According to DFT (r2SCAN), Sc2Mg2PdPt2Zn (P-4m2) has a mean Bader charge (Sc) of 1.62 e, a mean Bader charge (Mg) of 1.59 e, a mean Bader charge (Pd) of -1.24 e, a mean Bader charge (Pt) of -2.22 e and a mean Bader charge (Zn) of -0.74 e.

At the r2SCAN+rVV10 level, the lithium strontium cerium telluride LiSr2CeTe4 (#10) shows a mean Bader charge (Li) of 0.91 e, a mean Bader charge (Sr) of 1.47 e, a mean Bader charge (Ce) of 1.72 e and a mean Bader charge (Te) of -1.39 e.

According to DFT (r2SCAN), intermetallic LaY2Ga (#123) has a mean Bader charge (La) of -0.18 e, a mean Bader charge (Y) of 0.99 e and a mean Bader charge (Ga) of -1.80 e.

According to r2SCAN+U, the lanthanum nickel palladium oxide La2NiPdO6 (#12) has a mean Bader charge (La) of 2.16 e, a mean Bader charge (Ni) of 1.36 e, a mean Bader charge (Pd) of 1.43 e and a mean Bader charge (O) of -1.19 e.